Q: What does r2SCAN give for a (112)-oriented Cs2NiC4N4 surface in I4/mcm (spin polarization neglected)?
A: The E_surf is 0.13 J m-2.

Q: What does r²SCAN+rVV10 give for ordered GeSe0.5S0.5 in Pmn2_1?
A: The ΔH_f is -0.24 eV atom⁻¹.

Task: estimate the r²SCAN+U result for TiMn8Si15O40 in P-1.
Answer: theoretical density 4.06 g/cm3 and energy relative to the most stable decomposition products 71 meV atom⁻¹

Task: estimate the r2SCAN result for TiFeN2 in R3m.
Answer: B_0 250 GPa

Task: estimate the r²SCAN+U result for ReCuO4 in P2_1/c.
Answer: theoretical density 7.27 g/cm3 and energy relative to the most stable decomposition products 35 meV atom⁻¹
In the lab, ReCuO4 (phase not stated) shows a density of 5.7 g/cm³.

Task: estimate the r2SCAN result for ThP2O7 in Pca2_1.
Answer: V/N 17.5 Å³/atom

Q: What does HSE06 with spin-orbit coupling where it matters, at 300 K give for ordered Cd0.25Zn0.75BeSe2 in P-42m (carriers: holes)?
A: The HSE06 density-of-states hole mass m_dh is 0.45 m_e.

Task: estimate the RPBE result for a (0001)-oriented Sn3TlHf35GeC28Sb10 surface in P3 (remark: relaxed again to a c axis 11% longer than its try's).
Answer: H adsorption energy (RPBE) -0.04 eV, E_ads of OH (RPBE) 0.19 eV and energy of adsorption of H minus that of OH using the Hammer–Hansen–Nørskov revised PBE (RPBE) functional -0.23 eV

Q: What does r2SCAN give for H in an interstitial position in Ti9Sc4C11 in C2/m?
A: The binding energy for single-H insertion is 1.38 eV, the volume change on inserting one H atom is -1.0 Å³ and the change in the cell's net magnetic moment due to a single hydrogen interstitial is -0.87 Bohr magnetons.

Task: estimate the r2SCAN result for HfPtCs2Te4 in P2/m.
Answer: B_0 23 GPa

Task: estimate the DD-RSH-CAM with spin-orbit coupling result for Lu3GeNb3WO16 in P1.
Answer: calculated E_gap 3.13 eV

Task: estimate the r2SCAN result for Cs5Ge3 in C2 (remark: the magnetic order is undecided).
Answer: max. atomic moment 0.03 Bohr magnetons and saturation magnetisation μ_0M_s 0.00 T